Calculated properties

r2SCAN predicts that ScZn$_{2}$ in No. 74 has a volume of 17.1 Å³/atom.
r2SCAN predicts that Zr$_{4}$Ir in No. 87 has a volume of 20.8 Å³/atom.
r2SCAN predicts that Ti$_{5}$Fe$_{4}$Ga in No. 123 has a volume of 13.9 Å³/atom.
r2SCAN gives Ba$_{2}$Ag$_{5}$Zn$_{5}$ in No. 47 a volume of 21.3 Å³/atom.
r²SCAN+rVV10 predicts that Rb$_{2}$SrCuCl$_{5}$ in No. 36 has a volume of 28.5 Å³/atom.
r2SCAN gives Ca2RhAg in P4/mmm a volume of 21.9 Å³/atom.
r2SCAN predicts that NiCu in No. 8 has a volume of 10.9 Å³/atom.
r²SCAN+rVV10 gives BaAg$_{2}$AlTe$_{4}$ in No. 121 a volume of 31.2 Å³/atom.
r2SCAN gives TaFeCoPt in No. 47 a volume of 13.4 Å³/atom.
r2SCAN predicts that WPd$_{8}$ in No. 139 has a volume of 14.9 Å³/atom.
r2SCAN gives AcAg$_{2}$O$_{4}$ in No. 15 a volume of 14.5 Å³/atom.
r²SCAN+U predicts that Na$_{3}$MnGa$_{3}$O$_{8}$ in No. 166 has a volume of 10.8 Å³/atom.
r²SCAN+rVV10 predicts that Tl$_{2}$AsOF$_{5}$ in No. 107 has a volume of 16.7 Å³/atom.
r2SCAN gives Ba$_{8}$RhAg$_{2}$Au in No. 10 a volume of 48.3 Å³/atom.
r2SCAN predicts that TiMnGaC in No. 164 has a volume of 12.5 Å³/atom.
r2SCAN gives Ru$_{2}$RhGa$_{3}$ in No. 123 a volume of 13.5 Å³/atom.